Calculated properties

Within LAK on r2SCAN geometries, a Zn atom (bonded to 5 O; to 4 O without the defect; 3.97 Å from the defect) at an O vacancy (charge +2; the missing O was bonded to 2 In and 1 Ga; nearest metals In at 2.1 Å, In at 2.5 Å, Ga at 2.6 Å, Ga at 3.2 Å and Zn at 3.6 Å) in amorphous InGaZnO4 of low density (5.53 g/cm³) (remark: such values missed their lab check; a learned potential made the glass; includes a lasting rearrangement of the glass) is found to have an electric quadrupole interaction constant C_Q(⁶⁷Zn) of -28.9 MHz.